Er-doped tetragonal (P42/nmc) Hf0.5Zr0.5O2 with Er on 6.25% of cation sites and compensating vacancies on 1.56% of O sites (epitaxial constraint: polar phase (111), biaxial strain -2%, orientation of lowest energy for this phase, 1 SQS, Hf15Zr15Er2O63) was studied in r2SCAN+rVV10 (remark: the tetragonal cell is distorted, and is tetragonal only on average), where its average AIM (Bader) charge of Er equals 2.23 e, its average AIM (Bader) charge of Hf equals 2.73 e, its average AIM (Bader) charge of Zr equals 2.69 e and its average AIM (Bader) charge of O equals -1.36 e.